First-principles data

When orthorhombic Sn8PtCo in C222, no. 21 is calculated with GGA-PBEsol, the formation energy is -0.2 eV/atom.
We ran HSE on the (001) surface of CuIn2Sb2 in P21/c (8.4 Å film) (remark: doubtful) and found that its average DOS within approximately ±0.2 eV of the Fermi level is 0.168 states/eV per atom.
When As-site Ge in monoclinic ZrHfAs2S2 in C2, no. 5 (substitution level 1/10) is calculated with GGA-PBEsol, the energy of substitution is 0.8 eV.
We ran LDA on VMo in Pm-3m and found that its average DOS within approximately ±0.2 eV of the Fermi level is 0.672 states/eV per atom and its mean carrier speed at the Fermi energy is 6.798 10⁵ m/s.